* Pb8LiK7O12 (P1), carriers: holes: HSE06 with spin-orbit coupling where it matters, averaged at 300 K, over all directions average hole effective mass (HSE06) 0.35 mₑ
* Cd2Ag8GdLiGe4Te8Se8 (C2): r²SCAN+rVV10 E_form -0.34 eV/atom
* Co21Cu6Al25Ge2 (R-3m): r2SCAN shear elastic modulus 99 GPa, Young's modulus 247 GPa
* Y2ScPt2 (R-3): r2SCAN net spin moment 0.00 μ_B/atom
* InMn3B (Pm-3m): r2SCAN E_form -0.15 eV/atom
* HgIr8W (I4/mmm): r2SCAN E_form -0.06 eV/atom
* Tc2MoTi2 (R-3m): r2SCAN cell volume per atom 15.0 A^3/atom
* Th3Sr2Ge3C (P6_3/mcm): r2SCAN cell volume per atom 26.1 A^3/atom
* Al3Ti2N (P6_3/mmc), (0001)-oriented surface, slab: large: learned potential, on a structure that it relaxed and DFT didn't MLIP adsorption energy of Cl (MLIP-relaxed structure, no DFT relaxation) -1.56 eV, OH adsorption energy E_ads by machine-learned force field (MLFF-optimised geometry, not re-optimised with DFT) -1.33 eV, E_ads(Cl) − E_ads(OH) (ML potential energies and geometry, not DFT-relaxed) -0.23 eV
* Ni3Sc (P-4m2), (1 0 1)-oriented surface: r2SCAN surface energy per unit area 2.08 J m-2
* Cd8K16OTe15 (P-1): r²SCAN+rVV10 bulk modulus 19 GPa
* Sn2GaSb (I-42d): r²SCAN+rVV10 shear elastic modulus 27 GPa, Young's modulus 68 GPa